Calculated properties

With a mean-field microkinetic model on rev-vdW-DF2 (worse than guessing on published processes), we obtain for thermal ALD of TiSi2 on silicon-terminated TiSi2(111) (C54 structure) with TiCl4 as the precursor followed by SiH3CH3 as the co-reactant (doses: 10 Pa for 2 s then 100 Pa for 10 s, with 5 s purges) (remark: this model missed its lab check; saturation is unsure, as dense layers rebuild the surface; no growth of TiSi2, with solid SiC favoured; that may be false, as this functional puts deposition too far uphill; not yet steady) a net growth per cycle (GPC) of Si at 100 °C of 0.00 atoms/nm² and a net growth per cycle (GPC) of Ti at 100 °C of 0.00 atoms/nm².